{"compound": "monoclinic Cr2 Li3 O6 V1", "space_group": "No. 12", "system": "ion: H, by: interstitial, directions: 1", "method": "a search for hops corrected in HSE06 (with a learned potential, which alone relaxed some or all structures)", "remark": "here with no correction for the supercell's size", "migration barrier for interstitial H along the easiest path, by HSE06 [eV]": 0.563}